DFT (r2SCAN) run on Nb6Ir7Al16 (space group Fm-3m) finished: real relative permittivity (n² − k²) at 633 nm = 9.0, imaginary part of the dielectric constant at a wavelength of 633 nm = 24
DFT (r2SCAN) run on tetragonal CaPt4Au8 (space group I4/mmm) finished: Fermi-level DOS including spin-orbit effects = 0.49 per eV per atom